DFT results

Crystal	System	Method	Remark	Log10 of the net rate per site in s⁻¹, ignoring competing reactions (150 °C)	Log10 of the net rate per site in s⁻¹, ignoring competing reactions (250 °C)	Log10 of the net rate per site in s⁻¹, ignoring competing reactions (350 °C)
Mo native oxide, modeled as a-MoO₃ with 4.1 OH/nm²	reaction Ru(EtCp)2 → C14H17Ru* + H* (by C-H scission; Ru(EtCp)2 = bis(ethylcyclopentadienyl)ruthenium) at a full inhibitor layer of pyridine (bound by pyridine → C5H4N* + H*; 2.0 per nm²), A = 1.46 nm², P = 10 Pa	transition-state theory on rev-vdW-DF2//r2SCAN+rVV10	not checked against measurements; a higher saddle may lie on the way; a structure isn't fully relaxed; from a constrained structure, not a true saddle; its electronic state is in doubt; one patch of a glass that a learned potential made; the product can fall back, so it assumes a further step that takes 1 s; with estimated vibrations	-33.4	-28.1	-25.8